Calculated properties

Calculations on ordered BaScAuTe1.5Se1.5 [Pm, #6] with LAK (remark: doubtful: it includes the strain energy of another functional's geometry) yield an energy of mixing from BaScAuTe3 and BaScAuSe3 in the P21/m structure of 60.43 meV/atom. Calculations on ordered BaScAuTe0.5Se2.5 [Pm, #6] with PBEsol (remark: doubtful: the cell and its end members may not have kept one structure) yield an energy of mixing from BaScAuTe3 and BaScAuSe3 in the P21/m structure of 31.46 meV/atom.